crystal & symmetry & system & method & remark & isotropic ¹⁷⁷Hf hyperfine coupling a [MHz] & axial ¹⁷⁷Hf hyperfine coupling b (A∥ = a + 2b) [MHz] \\
\hline
monoclinic HfO2 & P21/c & F on O's site next to interstitial H, charge +1, spin 1/2, on the O site with 3 Hf at a mean 2.08 Å, about C1 symmetry, nucleus: Hf with 7 O at 2.03 to 2.29 Å, 3.53 Å from the atom with the most spin & PBEsol on HSE06 geometries & hardly checked against measurements for such a metal; this charge is never the stable one; the orbital term is left out, and may be large; the isotropic part lacks core polarization & 13.7 & -0.45 \\